Computed values

Q: What does PBEsol give for RhIr$_2$ (I4/mmm) (on the lattice of RhCu2)?
A: The phonon-limited basal-plane resistivity at 300 K is 2.734 μΩ·cm, the c-axis ρ$_e$-ph at 300 K is 3.430 μΩ·cm, the electron-phonon coupling constant λ is 0.298 and the mean free path l$_e$ of conduction electrons at 300 K is 13.67 nm.

Task: estimate the PBEsol result for B$_4$N$_3$As (P3m1) (+2.4% biaxial strain in the (0001) plane, other dimensions held).
Answer: phonon-limited basal-plane resistivity at 300 K 53.63 μΩ·cm, c-axis ρ$_e$-ph at 300 K 186.6 μΩ·cm, electron-phonon coupling constant λ 0.797 and mean free path l$_e$ of conduction electrons at 300 K 3.454 nm

Q: What does r²SCAN give for YRu$_2$Ga$_3$ (P6/mmm)?
A: The phonon-limited basal-plane resistivity at 300 K is 89.24 μΩ·cm, the c-axis ρ$_e$-ph at 300 K is 54.24 μΩ·cm, the electron-phonon coupling constant λ is 1.038 and the mean free path l$_e$ of conduction electrons at 300 K is 2.688 nm.

Q: What does r²SCAN give for Ti2VPt (P4/mmm)?
A: The phonon-limited basal-plane resistivity at 300 K is 17.63 μΩ·cm, the c-axis ρ$_e$-ph at 300 K is 34.33 μΩ·cm, the electron-phonon coupling constant λ is 0.490 and the mean free path l$_e$ of conduction electrons at 300 K is 4.427 nm.